Simulation summary

Cs2PdSb2 [Cmcm], at 300 K by r²SCAN+rVV10 → a-axis lattice thermal conductivity 0.31 W m-1 K-1, κ_lat (b axis) 0.28 W m-1 K-1, lattice thermal conductivity along [001] 0.54 W m-1 K-1